Computed values

## calcium lead osmium oxide CaPb2OsO6 (P2_1/c)
DFT-r2SCAN results
calculated density: 8.86 g/cm3
cohesive energy of the solid: 4.95 eV atom⁻¹
density of states at the Fermi energy: 0.208 per eV per atom

## manganese iron arsenide Mn2FeAs (Cmcm)
DFT-r2SCAN results
calculated density: 7.07 g/cm3
formation energy with respect to competing phases: 38 meV atom⁻¹
cohesive energy of the solid: 3.73 eV atom⁻¹
density of states at the Fermi energy: 0.21 per eV per atom

## Cu3PS4 (I-42m)
DFT-r2SCAN results
calculated density: 4.23 g/cm3
formation energy with respect to competing phases: 6 meV atom⁻¹
cohesive energy of the solid: 3.73 eV atom⁻¹

## cesium zinc antimonide CsZn4Sb3 (P4/mmm)
r²SCAN+rVV10 results
calculated density: 5.79 g/cm3
formation energy with respect to competing phases: 8 meV atom⁻¹
cohesive energy of the solid: 2.21 eV atom⁻¹
density of states at the Fermi energy: 0.13 per eV per atom

## cubic strontium hafnium oxide (Pm-3m)
DFT-r2SCAN results
calculated density: 7.47 g/cm3
formation energy with respect to competing phases: 39 meV atom⁻¹
cohesive energy of the solid: 6.95 eV atom⁻¹
measured: SrHfO3 (orthorhombic perovskite, Pnma): density 7.6 g/cm³

## CdSnSeBr2 (Cmcm)
r²SCAN+rVV10 results
calculated density: 5.53 g/cm3
formation energy with respect to competing phases: 9 meV atom⁻¹
cohesive energy of the solid: 2.90 eV atom⁻¹

## V4Cr3Sn intermetallic (Im-3m)
DFT-PBE results
calculated density: 7.29 g/cm3
formation energy with respect to competing phases: 157 meV atom⁻¹
cohesive energy of the solid: 4.55 eV atom⁻¹
density of states at the Fermi energy: 0.48 per eV per atom

## rubidium hexafluorotantalate(V) (P6_322)
DFT-PBE results
calculated density: 3.38 g/cm3
formation energy with respect to competing phases: 1 meV atom⁻¹
cohesive energy of the solid: 5.26 eV atom⁻¹

## lithium zirconium nitride Li5ZrN3 (Imm2)
DFT-r2SCAN results
calculated density: 2.97 g/cm3
cohesive energy of the solid: 4.03 eV atom⁻¹

## beryllium molybdate (P6_422)
DFT-r2SCAN results
calculated density: 2.94 g/cm3
cohesive energy of the solid: 5.83 eV atom⁻¹

## Al3O4F (Cmcm)
DFT-r2SCAN results
calculated density: 3.36 g/cm3
formation energy with respect to competing phases: 117 meV atom⁻¹
cohesive energy of the solid: 6.16 eV atom⁻¹

## NbMnGe (P-62m)
DFT-r2SCAN results
calculated density: 7.93 g/cm3
formation energy with respect to competing phases: -58 meV atom⁻¹
cohesive energy of the solid: 4.95 eV atom⁻¹
density of states at the Fermi energy: 0.57 per eV per atom

## potassium magnesium orthovanadate (I-4)
DFT-r2SCAN results
calculated density: 2.44 g/cm3
formation energy with respect to competing phases: 61 meV atom⁻¹
cohesive energy of the solid: 5.30 eV atom⁻¹

## Hf2RuAl3 (R-3m)
DFT-PBE results
calculated density: 8.82 g/cm3
formation energy with respect to competing phases: -5 meV atom⁻¹
cohesive energy of the solid: 5.54 eV atom⁻¹
density of states at the Fermi energy: 0.89 per eV per atom

## LuNi3Zn2 intermetallic (P6/mmm)
DFT-r2SCAN results
calculated density: 9.47 g/cm3
formation energy with respect to competing phases: -4 meV atom⁻¹
cohesive energy of the solid: 3.93 eV atom⁻¹
density of states at the Fermi energy: 0.46 per eV per atom

## manganese gallium nitride (Pm-3m)
DFT-r2SCAN results
calculated density: 6.48 g/cm3
formation energy with respect to competing phases: -13 meV atom⁻¹
cohesive energy of the solid: 3.87 eV atom⁻¹
density of states at the Fermi energy: 0.52 per eV per atom